PtGe2 in Fm-3m, cubic, on the lattice of PtSn2 by WC (remark: doubtful) => mean magnitude of the group velocity on the Fermi surface 7.048 10⁵ m/s
Mg2ZnNi in P4/mmm by HISS (remark: doubtful) => mean magnitude of the group velocity on the Fermi surface 10.56 10⁵ m/s